1. monoclinic (P21/c) ZrO2 with Gd on 12.5% of the cation sites and Nb on 12.5% of the cation sites, stress-free, one quasi-random Zr24Gd4Nb4O64 cell: DFT (LDA) (remark: not checked against measurements) average high-frequency dielectric constant ε_∞ 5.45
2. t-Hf0.5Zr0.5O2:Y (P42/nmc) with 6.25% Y on the cation sublattice and 1.56% charge-compensating V_O on the O sublattice, clamped to the polar phase's (111) plane at +3% biaxial strain, in its own lowest orientation, one quasi-random Hf15Zr15Y2O63 cell: r²SCAN+rVV10 (remark: not checked against measurements; the tetragonal cell is distorted, and is tetragonal only on average) average high-frequency dielectric constant ε_∞ 4.78
3. t-Hf0.5Zr0.5O2:Sc (P42/nmc) with 18.8% Sc on the cation sublattice and 4.69% charge-compensating V_O on the O sublattice, stress-free, one quasi-random Hf13Zr13Sc6O61 cell: DFT-HSE06 (remark: not checked against measurements; the tetragonal cell is distorted, and is tetragonal only on average; nearer to cubic than to tetragonal) average high-frequency dielectric constant ε_∞ 4.47
4. monoclinic (P21/c) Hf0.5Zr0.5O2, stress-free, one quasi-random Hf16Zr16O64 cell: DFT-r2SCAN (remark: not checked against measurements) average high-frequency dielectric constant ε_∞ 4.70
5. (Al, Ta) co-doped monoclinic HfO2 (P21/c) with 12.5% Al and 12.5% Ta on the cation sites, stress-free, one quasi-random Hf24Al4Ta4O64 cell: DFT (LDA) (remark: not checked against measurements) average high-frequency dielectric constant ε_∞ 4.99
6. tetragonal P42/nmc phase of ZrO2 with Si on 6.25% of the cation sublattice and charge-uncompensated vacancies on 1.56% of the O sublattice, stress-free, one quasi-random Zr30Si2O63 cell: r²SCAN+rVV10 (remark: not checked against measurements) average high-frequency dielectric constant ε_∞ 5.18
7. yttrium- and fluorine-doped tetragonal ZrO2 (space group P42/nmc) with Y on 6.25% of the cation sites and F on 3.12% of the anion sites, stress-free, one quasi-random Zr30Y2O62F2 cell: DFT (LDA) (remark: not checked against measurements) average high-frequency dielectric constant ε_∞ 5.45
8. vacancy-compensated Pr-doped Pca2₁ ZrO2, Pr on 6.25% of cation sites and vacancies on 1.56% of O sites, stress-free, one quasi-random Zr30Pr2O63 cell: DFT-PBEsol (remark: not checked against measurements) average high-frequency dielectric constant ε_∞ 5.45
9. t-ZrO2:Al (P42/nmc) with 6.25% Al on the cation sublattice and 1.56% charge-compensating V_O on the O sublattice, clamped to the polar phase's (001) plane at -2% biaxial strain, in its own lowest orientation, one quasi-random Zr30Al2O63 cell: DFT-PBEsol (remark: not checked against measurements) average high-frequency dielectric constant ε_∞ 5.45
10. tetragonal (P42/nmc) ZrO2 with Te on 12.5% of the cation sites, stress-free, one quasi-random Zr28Te4O64 cell: DFT-HSE06 (remark: not checked against measurements; the tetragonal cell is distorted, and is tetragonal only on average; the cell is held, and may deform if free) average high-frequency dielectric constant ε_∞ 4.77
11. Mo-doped t-ZrO2 (P42/nmc) with 6.25% of cation sites substituted and 3.12% of cation sites vacant for charge compensation, stress-free, one quasi-random Zr29Mo2O64 cell: r²SCAN+rVV10 (remark: not checked against measurements; the tetragonal cell is distorted, and is tetragonal only on average) average high-frequency dielectric constant ε_∞ 5.15
12. Hf0.5Zr0.5O2:Ga (6.25 cat%) in the monoclinic P21/c phase with compensating V_O on 1.56% of sites, stress-free, one quasi-random Hf15Zr15Ga2O63 cell: DFT-PBEsol (remark: not checked against measurements) average high-frequency dielectric constant ε_∞ 5.06
13. (Ca, Mo)-codoped t-ZrO2 (P42/nmc) with dopants on 3.12% and 3.12% of cation sites, respectively, stress-free, one quasi-random Zr30CaMoO64 cell: DFT-HSE06 (remark: not checked against measurements) average high-frequency dielectric constant ε_∞ 4.72
14. 12.5 cat% Al-doped t-ZrO2 (P42/nmc) with charge-compensating vacancies on 3.12% of the oxygen sites and dopants filling, one after another, neighboring cation layers normal to the polar-phase b axis, stress-free, Zr28Al4O62 cell: DFT-HSE06 (remark: not checked against measurements) average high-frequency dielectric constant ε_∞ 4.52
15. tantalum- and nitrogen-doped tetragonal Hf0.5Zr0.5O2 (space group P42/nmc) with Ta on 6.25% of the cation sites and N on 3.12% of the anion sites, stress-free, one quasi-random Hf15Zr15Ta2O62N2 cell: DFT (LDA) (remark: not checked against measurements; the cell is held, and may deform if free) average high-frequency dielectric constant ε_∞ 5.57
16. Pca2₁ ZrO2 with Ge on 12.5% of cation sites, the dopants filling neighbouring cation planes one after another along a, stress-free, Zr28Ge4O64 cell: DFT-r2SCAN (remark: not checked against measurements) average high-frequency dielectric constant ε_∞ 4.96